First-principles data

## tetragonal Co4Pt5Ni intermetallic (space group P4/mmm)
r²SCAN results
volume: 13.3 Å³/atom

## orthorhombic Cs2NiBi2 intermetallic (space group Cmcm)
PET-OMat-S+D3(BJ) (machine-learned potential) results
volume: 38.1 Å³/atom

## orthorhombic barium hafnium zirconium oxide Ba6HfZr3O14 (space group Amm2)
r²SCAN results
volume: 16.0 Å³/atom

## monoclinic Pb2Sn2Te3Se (space group Cm)
r2SCAN+rVV10 results
volume: 31.8 Å³/atom